[rev-vdW-DF2] hydroxylated (101) face of α-cristobalite SiO2 with 4.9 OH nm⁻² present as single silanols, band of the O-H stretch of OH bonded to Zr (the 2nd highest in wavenumber of 3 such; one mode per cell) at the reacting site before the step Zr-O-H* + HfCl4 → Zr-O-HfCl3* + HCl (earlier: ZrCl4 binds at O-H and loses Cl as HCl, then H2O replaces the grafted group's Cl with OH, releasing HCl (three times)), 1.6 nm² per periodic cell (remark: not checked against measurements): IR intensity per cell from the dynamic dipole normal to the surface = 0.4 km/mol